HSE predicts that O vacancy with added F near the amorphous Al₂O₃/amorphous SiO₂ interface (1.2 angstroms inside the Al₂O₃ (amorphous) from interface 2) (remark: one site in one model; shallow levels aren't counted) has a charge state stable throughout the band gap of amorphous Al₂O₃ of 1 e.